DFT results

Within PBEsol, randomly distributed Al_Cu substitutional defects in cubic copper (Cu) (Fm-3m, No. 225) (5.8 per 100 lattice sites) is found to have a typical nearest-neighbour Al–Al separation of 3.28 Å, a typical dNN(Al→Cu) of 2.51 Å and a typical nearest-neighbour Cu–Cu separation of 2.51 Å.